{"compound": "C4H9Li2MoNO9", "space_group": "C2/m", "method": "r2SCAN+U+rVV10", "mean Bader basin volume (Li) [Å³]": 3.1, "mean Bader basin volume (Mo) [Å³]": 9.2, "mean Bader basin volume (C) [Å³]": 6.5, "mean Bader basin volume (O) [Å³]": 15.5, "mean Bader basin volume (N) [Å³]": 10.1, "mean Bader basin volume (H) [Å³]": 3.8}
{"compound": "Ba2Ta2S7", "space_group": "C2/m", "method": "r2SCAN+rVV10", "mean Bader basin volume (Ba) [Å³]": 29.4, "mean Bader basin volume (Ta) [Å³]": 14.9, "mean Bader basin volume (S) [Å³]": 36.7}